{"formula": "TlCeMgCl6", "sg": "P-31c", "xc": "r2SCAN+U", "ΔEf [eV/atom]": -2.16}
{"formula": "ThWO₄(TeO₃)", "sg": "P2₁/c", "xc": "r²SCAN", "average Bader volume per Th atom [Å^3]": 17.3, "average Bader volume per W atom [Å^3]": 9.2, "average Bader volume per Te atom [Å^3]": 16.1, "average Bader volume per O atom [Å^3]": 13.3}